RPBE on r2SCAN geometries run on Ta4N5 [I4/m], dissolved Bi, rich limits set by the pure elements or spontaneous vacancies, ignoring other compounds (remark: not checked against measurements; this route is in doubt) finished: equilibrium Ea for interstitial diffusion from the ground-state site, Ta-rich = 5.54 eV, equilibrium Ea for interstitial diffusion from the ground-state site, N-rich = 6.72 eV
r2SCAN on HSE06 geometries run on alpha-quartz SiO2 [P3221], Hf on Si's site next to Zr on Si's site, charge -1, spin 1/2, about C1 symmetry, nucleus: Si with 4 O at 1.58 to 1.63 Å, 5.16 Å from the atom with the most spin (remark: a lower, rearranged state exists) finished: net unpaired spin inside the atomic Voronoi polyhedron = 0.004 electrons
r2SCAN on HSE06 geometries run on monoclinic zirconium oxide [P2₁/c, monoclinic], Mn_Zr, charge -2, spin 5/2, about C1 symmetry, nucleus: Zr with 7 O at 1.97 to 2.33 Å, 3.85 Å from the atom with the most spin finished: net unpaired spin inside the atomic Voronoi polyhedron = 0.014 electrons
DFT-r2SCAN run on amorphous multicomponent oxide with In, Ga and Zn cations in a mole ratio of 1:3:6, O atom (bonded to 1 In, 1 Ga and 1 Zn; 3.78 Å from the defect) at an O vacancy holding two H (charge 0; as two H on metals; the missing O was bonded to 3 In and 1 Zn; nearest metals Zn at 2.3 Å, In at 2.3 Å, In at 2.4 Å, In at 2.5 Å and In at 3.0 Å) (remark: such values missed their lab check; a learned potential made the glass) finished: ¹⁷O C_Q = 4.78 MHz, electric field gradient asymmetry parameter = 0.88